Calculated properties

1. aqueous [BF(OH)3]⁻, tetrahedral, singlet: B3LYP-D4/C-PCM with 12 explicit outer waters mean bond length ⟨B–F⟩ 1.459 Å, mean bond length ⟨B–OH⟩ 1.465 Å, count of donated hydrogen bonds to outer-sphere water 3, number of solute–outer water hydrogen bonds with the solute as acceptor 6